{"compound": "Cs2HgCdF6", "space_group": "Fm-3m", "method": "r²SCAN, Reuss's bound at 300 K", "BR (300 K, r2SCAN) [GPa]": 58.7}
{"compound": "AlSb", "space_group": "Cm", "system": "(010) surface", "method": "r²SCAN+rVV10", "surface energy [J m⁻²]": 0.80}
{"compound": "LiTa2Co2CuAl2", "space_group": "R3m", "method": "r2SCAN", "calculated density [g/cm^3]": 9.61, "atomisation energy per atom [eV/atom]": 5.02}
{"compound": "Sc3Sb2S", "space_group": "P-3m1, no. 164", "method": "r2SCAN", "ΔEf [eV/atom]": -1.40}